We ran r²SCAN+SOC on TaFeIrPt (Pmmm, orthorhombic) and found that its magnetic anisotropy constant is 2.94 MJ/m³, its magnetic anisotropy energy is 1.1 meV per magnetic atom, its magnetic anisotropy field is 19 T, its magnetic hardness parameter is 4.85 and its bound on the energy product is 31 kJ/m³.
We ran r²SCAN+SOC on SrCo2AsP (I4mm, tetragonal) and found that its magnetic anisotropy constant is -0.22 MJ/m³ and its magnetic anisotropy energy is -0.060 meV per magnetic atom.
We ran r²SCAN+SOC on Hf4CoGa (P4/mcc, tetragonal) and found that its magnetic anisotropy constant is -0.043 MJ/m³ and its magnetic anisotropy energy is -0.031 meV per magnetic atom.
We ran r²SCAN+SOC on La12Co6Ge (Im-3, cubic) and found that its magnetic anisotropy constant is 0.028 MJ/m³ and its magnetic anisotropy energy is 0.015 meV per magnetic atom.
When NiPtAg2 (P4mm, tetragonal) is calculated with r²SCAN+SOC, the magnetic anisotropy constant is 1.37 MJ/m³ and the magnetic anisotropy energy is 0.52 meV per magnetic atom.
When Sr3Fe2O5Cl2 (I4/mmm, tetragonal) is calculated with r²SCAN+SOC, the magnetic anisotropy constant is -0.26 MJ/m³ and the magnetic anisotropy energy is -0.15 meV per magnetic atom.
We ran r²SCAN+SOC on Na4CrO4 (P-1, triclinic) and found that its magnetic anisotropy constant is 0.0056 MJ/m³ and its magnetic anisotropy energy is 0.0043 meV per magnetic atom.
When Sc2Zr3Fe2 (C2/m) is calculated with r²SCAN+SOC, the magnetic anisotropy constant is 0.038 MJ/m³ and the magnetic anisotropy energy is 0.017 meV per magnetic atom.
When TiFeAl2 (P4/mmm, tetragonal) is calculated with r²SCAN+SOC, the magnetic anisotropy constant is -0.38 MJ/m³ and the magnetic anisotropy energy is -0.14 meV per magnetic atom.
When Cr2NiPt6 (Fmmm, orthorhombic) is calculated with r²SCAN+SOC, the magnetic anisotropy constant is 0.29 MJ/m³ and the magnetic anisotropy energy is 0.077 meV per magnetic atom.
When Sc5FeZn4 (P4/mmm, tetragonal) is calculated with r²SCAN+SOC, the magnetic anisotropy constant is -0.076 MJ/m³ and the magnetic anisotropy energy is -0.086 meV per magnetic atom.
When Sc3CoCu2 (Cmmm) is calculated with r²SCAN+SOC, the magnetic anisotropy constant is 0.031 MJ/m³ and the magnetic anisotropy energy is 0.019 meV per magnetic atom.
When HfFe4Si2 (Pnnm) is calculated with r²SCAN+SOC, the magnetic anisotropy constant is 0.15 MJ/m³ and the magnetic anisotropy energy is 0.021 meV per magnetic atom.
We ran r²SCAN+SOC on ScCo3Ru3P4 (P-6m2) and found that its magnetic anisotropy constant is 0.20 MJ/m³ and its magnetic anisotropy energy is 0.057 meV per magnetic atom.
We ran r²SCAN+SOC on Zr2FeAg (P4/mmm, tetragonal) and found that its magnetic anisotropy constant is -0.098 MJ/m³ and its magnetic anisotropy energy is -0.045 meV per magnetic atom.
When Ba2VH6 (Fm-3m, cubic) is calculated with r²SCAN+SOC, the magnetic anisotropy constant is 0.023 MJ/m³ and the magnetic anisotropy energy is 0.019 meV per magnetic atom.
When CrRh2Pt8 (C2/m, monoclinic) is calculated with r²SCAN+SOC, the magnetic anisotropy constant is 0.46 MJ/m³ and the magnetic anisotropy energy is 0.47 meV per magnetic atom.
We ran r²SCAN+SOC on CaFe2SnO6 (R3) and found that its magnetic anisotropy constant is -0.038 MJ/m³ and its magnetic anisotropy energy is -0.014 meV per magnetic atom.
When TaFe9Al2 (P4/mmm, tetragonal) is calculated with r²SCAN+SOC, the magnetic anisotropy constant is 0.36 MJ/m³, the magnetic anisotropy energy is 0.037 meV per magnetic atom, the magnetic anisotropy field is 0.58 T, the magnetic hardness parameter is 0.44 and the bound on the energy product is 443 kJ/m³.
We ran r²SCAN+SOC on Zr4FeRh (P4/mcc, tetragonal) and found that its magnetic anisotropy constant is -0.35 MJ/m³ and its magnetic anisotropy energy is -0.26 meV per magnetic atom.
When Hf5CoRh4 (P4/mmm, tetragonal) is calculated with r²SCAN+SOC, the magnetic anisotropy constant is 0.031 MJ/m³ and the magnetic anisotropy energy is 0.033 meV per magnetic atom.
We ran r²SCAN+SOC on VRhPt6 (P4/mmm) and found that its magnetic anisotropy constant is -1.59 MJ/m³ and its magnetic anisotropy energy is -1.2 meV per magnetic atom.
When CrMn3Co4 (I4/mmm, tetragonal) is calculated with r²SCAN+SOC, the magnetic anisotropy constant is -0.11 MJ/m³ and the magnetic anisotropy energy is -0.0085 meV per magnetic atom.
We ran r²SCAN+SOC on Fe2MnSn (I4mm) and found that its magnetic anisotropy constant is -0.91 MJ/m³ and its magnetic anisotropy energy is -0.11 meV per magnetic atom.